First-principles data

HfTi5C3 (space group No. 12)
functional: DFT (PBEsol)
density of states within about 0.4 eV of the Fermi level: 0.678 states/eV per atom

cubic Laves phase TaCr2, point defect Nb_Cr, 1 out of 16
functional: DFT (PBEsol)
density of states within about 0.4 eV of the Fermi level: 0.978 states/eV per atom

NiCuAl3 (space group No. 156)
functional: MS-PBEl
density of states within about 0.4 eV of the Fermi level: 0.200 states/eV per atom

La2PtAl3 (space group No. 166), point defect Pb_Al, 1 out of 12
functional: DFT (r2SCAN)
density of states within about 0.4 eV of the Fermi level: 0.540 states/eV per atom

PdCu3N (space group No. 221), point defect B_N, 1 out of 7
functional: DFT (PBEsol)
density of states within about 0.4 eV of the Fermi level: 0.197 states/eV per atom

La2Ir3AgSb4 (space group No. 21), point defect Sn_Sb (site 3 of 3), 1 out of 12
functional: DFT (r2SCAN)
density of states within about 0.4 eV of the Fermi level: 0.460 states/eV per atom

AuAl (space group No. 187), point defect In_Al, 3.7% In substitution
functional: MS-B86bl
density of states within about 0.4 eV of the Fermi level: 0.298 states/eV per atom

ordered ZrTe0.5Se0.5 (space group No. 38)
functional: BEEF-vdW
density of states within about 0.4 eV of the Fermi level: 0.470 states/eV per atom
energy of mixing from ZrTe and ZrSe in the P63/mmc structure: 36.38 meV/atom

fluorite-type NiSi2, point defect Ta_Ni, 1 out of 8
functional: DFT (PBEsol)
density of states within about 0.4 eV of the Fermi level: 0.378 states/eV per atom

Co3PdNi4 (space group No. 160)
functional: DFT (LDA)
density of states within about 0.4 eV of the Fermi level: 1.360 states/eV per atom
spin polarisation near the Fermi level: -54.58 %
largest spin moment on one atom: 1.694 μB

Ga4N2PAs (space group No. 8), neutral point defect As_i, 32-atom host supercell
functional: hybrid DFT (HSE06)
density of states within about 0.4 eV of the Fermi level: 0.133 states/eV per atom

Ir2AuZn3 (space group P4/mmm), In substituting for Zn (next to 4 Au, 4 Ir and 6 Zn), 1 in 12
functional: optB88-vdW
density of states within about 0.4 eV of the Fermi level: 0.300 states/eV per atom

ZrGaSe (space group No. 129), point defect S_Se, 1 out of 8
functional: GAM
density of states within about 0.4 eV of the Fermi level: 0.496 states/eV per atom

ZnGa3Al12 (space group No. 123), neutral point defect Al_Ga (site 1 of 2), 32-atom host supercell
functional: DFT (r2SCAN)
density of states within about 0.4 eV of the Fermi level: 0.381 states/eV per atom

Hf2TaSe3Te3 (space group Cm), neutral Te vacancy (next to 2 Hf and 1 Ta), 27-atom cell
functional: DFT (r2SCAN)
density of states within about 0.4 eV of the Fermi level: 0.446 states/eV per atom

Zr2Pt3NiSi4 (space group No. 115), neutral point defect V_Ni, 40-atom host supercell
functional: WC
remark: doubtful: the average over energy may be far from the value at the Fermi level itself, and can even change the other way
density of states within about 0.4 eV of the Fermi level: 0.373 states/eV per atom

HfRhCuZn (space group No. 216)
functional: hybrid DFT (HSE06)
density of states within about 0.4 eV of the Fermi level: 0.518 states/eV per atom

Zr5ZnSb3 (space group No. 193), neutral point defect Zr_Zn, 36-atom host supercell
functional: DFT (PBEsol)
density of states within about 0.4 eV of the Fermi level: 0.611 states/eV per atom

TaWS4 (space group No. 59), vanadium-on-tantalum substitution, 1 out of 4
functional: TM
density of states within about 0.4 eV of the Fermi level: 0.444 states/eV per atom

B2 PdAl (space group Pm-3m), Ga substituting for Pd, 1 in 16
functional: hybrid DFT (HSE06)
density of states within about 0.4 eV of the Fermi level: 0.250 states/eV per atom

Pt6Ge3Si (space group C2/m), neutral Pt vacancy (next to 3 Ge, 4 Pt and 2 Si), 30-atom cell
functional: BEEF-vdW
density of states within about 0.4 eV of the Fermi level: 0.355 states/eV per atom

ordered SrTa0.5Nb0.5O3 (space group No. 123), neutral point defect Nb_Sr, 40-atom host supercell
functional: DFT (r2SCAN)
density of states within about 0.4 eV of the Fermi level: 0.221 states/eV per atom

Au2Sn2Sb (space group No. 36), point defect Pb_Sn (next to 3 Au and 1 Sb), 1 out of 12
functional: DFT (r2SCAN)
density of states within about 0.4 eV of the Fermi level: 0.381 states/eV per atom

ordered HfTa0.5Nb1.5C3 (space group No. 164)
functional: AM05
density of states within about 0.4 eV of the Fermi level: 0.310 states/eV per atom